First-principles data

At the r2SCAN ΔSCF on r2SCAN+rVV10 geometries level, a B atom (bonded to 3 Cl, and to As of the surface) of intact adsorbed BCl3 on bare GaAs (110) substrate (coverage 0.74 per nm²) (remark: not checked against measurements) shows a B 1s BE shift from B with 3 bonded Cl neighbors in BCl3 vapor of -2.99 eV, an initial-state contribution to the B 1s core-level shift relative to B bonded to 3 Cl in gas-phase BCl3 of -0.40 eV and a final-state term of ΔBE(B 1s) vs. gas-phase BCl3 (reference B bonded to 3 Cl) of -2.59 eV.

At the HSE06 ΔSCF on r2SCAN+rVV10 geometries level, a B atom (bonded to 3 F, and to O of the surface) of intact adsorbed BF3 on fluorinated (001)-oriented m-HfO2 slab with 7.6 bridge-bonded F atoms per nm² (coverage 0.95 per nm²) (remark: not checked against measurements; one of several forms of this termination; the surface is metastable, as it has a lower form) shows a B 1s BE shift from B with 3 bonded F neighbors in BF3 vapor of -2.71 eV.

At the HSE06 ΔSCF on r2SCAN+rVV10 geometries level, a B atom (in B2H6; bonded to 3 H, and to O of the surface) of reacted B2H6 (rearranged) on hydroxylated (0001) slab of hexagonal La2O3 (OH coverage: 10.0 nm⁻²) (coverage 0.83 per nm²) (remark: not checked against measurements; one of several forms of this termination; the surface is metastable, as it has a lower form; other products may be lower; a little less sure, as it converged slowly) shows a chemical shift ΔEb of the boron 1s binding energy relative to boron bonded to 4 hydrogen atoms and to boron in B2H6 vapour of -3.03 eV.